Simulation summary

With r2SCAN on HSE06 geometries, we obtain for Al on Ga's site next to interstitial F in InGaZnO4 in P2/m (Ga and Zn ordered in rows, charge 0, spin 1/2, about C1 symmetry, nucleus: Ga with 5 O at 1.87 to 2.14 Å, 3.44 Å from the atom with the most spin) (remark: the isotropic part lacks core polarization; in a test radical the isotropic part was over 25% off the all-electron value) an A_iso(⁶⁹Ga) of -37.9 MHz and an anisotropic part (A∥ − a_iso)/2 of the ⁶⁹Ga hyperfine interaction of 0.99 MHz.

Calculations on the Co interstitial in wurtzite gallium mononitride in P63mc, no. 186 (charge +2, spin 3/2, about C3v symmetry, nucleus: Ga with 4 N at 1.84 to 2.09 Å and 1 Co at 2.33 Å, 2.33 Å from the atom with the most spin, mean of 3 alike) with r2SCAN on HSE06 geometries (remark: the isotropic part lacks core polarization; in a test radical the isotropic part was over 25% off the all-electron value) yield an A_iso(⁶⁹Ga) of -16.1 MHz and an anisotropic part (A∥ − a_iso)/2 of the ⁶⁹Ga hyperfine interaction of 0.65 MHz.

Calculations on Zn incorporated on the Ga sublattice in β-gallium sesquioxide (charge 0, spin 1/2, on the Ga site with 4 O at a mean 1.84 Å, about Cs symmetry, nucleus: Ga with 6 O at 1.94 to 2.09 Å, 3.71 Å from the atom with the most spin) with r2SCAN on HSE06 geometries (remark: the isotropic part lacks core polarization; in a test radical the isotropic part was over 25% off the all-electron value) yield an A_iso(⁶⁹Ga) of -6.64 MHz and an anisotropic part (A∥ − a_iso)/2 of the ⁶⁹Ga hyperfine interaction of 0.30 MHz.